First-principles data

Mg₂CrIr₅B₂ [#127] was studied in r²SCAN, where its η of the EFG at B equals 0.28 and its highest-frequency B NQR line equals 0.125 MHz.
Within r2SCAN+SOC, La₅Pb₃P [#193] (remark: The undoped crystal's own electrons and holes change the coefficient by 10 μV/K or more up to 10²⁰ per cm³ at 300 K, up to 10²¹ at 600 K and up to 10²¹ at 900 K, and the second set's often at heavier doping and lower temperature too. Those values, of which some even have their sign reversed, hang on the gap, and on giving electrons and holes the same relaxation time. r2SCAN can close a real gap) is found to have an undoped thermopower at 900 K with ∇T along c of -4 μV/K.